Computed values

compound; system; method; remark; result
In-Ga-Zn oxide (amorphous, 2:1:3 metal atomic ratio); "Zn atom (bonded to 4 O; 2.85 Å from the defect) at an O vacancy holding two H (charge 0; as two H on metals; the missing O was bonded to 4 In; nearest metals In at 2.2 Å, In at 2.3 Å, In at 2.4 Å, In at 2.8 Å and Zn at 3.0 Å)"; DFT (r2SCAN); "not checked against measurements; a learned potential made the glass; with the core hole its sign may differ"; "initial-state chemical shift of the Zn 1s binding energy from its mean in the defect-free film -0.15 eV; initial-state Zn 1s core-level shift (CLS) from the same atom's binding energy in the pristine structure -0.09 eV"
In-Zn-O in the amorphous phase (In:Zn at. ratio 1:5); "Zn atom (neighbours O at 1.90, 1.95, 1.97 and 2.04 Å; nearest metal Zn at 2.68 Å), defect-free, quenched sample 6"; DFT (r2SCAN); "not checked against measurements; a learned potential made the glass"; initial-state chemical shift of the Zn 1s binding energy from its mean in the defect-free film -0.11 eV